Simulation summary

PBE predicts that a two-dimensional crystal of cadmium fluoride (+0.8% uniaxial strain along a shortest lattice vector) has an elastic strain energy of 0.152 meV atom⁻¹ and a σ2D (uniaxial, tensile positive) of 0.293 N/m.

RPBE predicts that trigonal ZnSiCS (P3m1, no. 156) has a cell volume per atom of 14.7 Å³ per atom.

SevenNet-l3i5 (machine-learned potential) predicts that Ge3SiO8 (C2/m) has a relative energy vs. P2/m ordering of -2.483 meV atom⁻¹.

PBE gives YNi4Al8 (I4/mmm) a highest spin magnetic moment among all atomic sites of 0.000 Bohr magnetons.

PW91 predicts that tetragonal Pb2SbBr (P4/mmm, no. 123) (on the lattice of Pb2SbCl) (remark: doubtful) has an average Fermi velocity of 5.879 10⁵ m/s.

PBE predicts that HgSnSeTe (Ima2) (at 6 GPa) has a longest center-to-vertex distance in the Se coordination polyhedron of 3.002 angstrom and a ΔV/V of -16.23 %.

WC gives rhombohedral HfTaC2 (R-3m, no. 166) (on the lattice of TiTaC2) an electronic DOS g(EF) of 0.259 states/eV per atom and an average Fermi velocity of 8.392 10⁵ m/s.

r2SCAN+rVV10 predicts that B2 MgLi has a D(E) averaged from about 0.2 eV below to about 0.2 eV above EF of 0.384 states/eV per atom and an average Fermi velocity of 9.628 10⁵ m/s.

r²SCAN gives hexagonal Ta2Al3C4 (P63/mmc, no. 194) (+2% uniaxial strain along [1-100]) a cell volume per atom of 11.2 Å³ per atom.

AM05 predicts that Fe4As (P-43m) has a D(E) averaged from about 0.2 eV below to about 0.2 eV above EF of 1.099 states/eV per atom, a DOS spin polarization near EF of -38.70 % and a highest spin magnetic moment among all atomic sites of 2.261 Bohr magnetons.

RPBE predicts that rhombohedral Li4TaCo3O8 (R-3m, no. 166) (-4.5% uniaxial strain along [0001], other dimensions held) has a highest spin magnetic moment among all atomic sites of 2.673 Bohr magnetons.

PBE predicts that tetragonal NbW3 (P4/mmm, no. 123) (+3% shear strain between [100] and [001]) has a theoretical band gap of 0.00 eV.

MACE-MPA-0+D3(BJ) (machine-learned potential) gives trigonal AlNO4 (P3121, no. 152) a bulk modulus K of 87 GPa.

PET-OMAD-S (machine-learned potential) predicts that monoclinic Sc3InAl2N6 (Cm, no. 8) has a bulk modulus K of 152 GPa.

PBEsol gives monoclinic BiSc3N4 (C2/m, no. 12) a cell volume per atom of 12.5 Å³ per atom.

PBE predicts that Hf4PdCd (C2/m) (-1% uniaxial strain along [010]) has a longest center-to-vertex distance in the Cd coordination polyhedron of 3.250 angstrom and an average Poisson strain of 0.342 %.

PBE predicts that rhombohedral Cd2SeTe (R3m, no. 160) (+3% biaxial strain in the (0001) plane) has an elastic strain energy of 11.61 meV atom⁻¹ and an average in-plane stress (σxx + σyy)/2 (tensile > 0) of 1.948 GPa.

optB86b-vdW predicts that orthorhombic CoPd2Si6 (Immm, no. 71) has a D(E) averaged from about 0.2 eV below to about 0.2 eV above EF of 0.239 states/eV per atom.

r²SCAN predicts that rhombohedral ZrTaCSi (R3m, no. 160) (on the lattice of TiTaCSi) has a theoretical band gap of 0.00 eV.

rigid-ion Morse (force field) predicts that tetragonal BST50 (I4mm, no. 107) (remark: doubtful) has a cell volume per atom of 12.5 Å³ per atom.

PBE gives LaY3Ni4Si4 (P4mm) a cell volume per atom of 18.4 Å³ per atom.

PET-MAD-S 1.6 (machine-learned potential) predicts that β-Sn3N4 (P63/m) has a cell volume per atom of 16.8 Å³ per atom.

As measured, ZnTe (F-43m) has a shear modulus of 23.5 GPa and a Young's modulus of 61 GPa (literature aggregate value). MACE-MPA-0 (machine-learned potential) gives hexagonal zinc telluride (P63mc, no. 186) a G_Hill of 20.79 GPa, a modulus of elasticity (Hill average) of 54.32 GPa, a c11 of 76.68 GPa, a c12 of 36.88 GPa, a c13 of 26.40 GPa and a c33 of 88.12 GPa.

PBEsol gives tetragonal Ga2SbPAs2 (I-4m2, no. 119) a D(E) averaged from about 0.2 eV below to about 0.2 eV above EF of 0.436 states/eV per atom.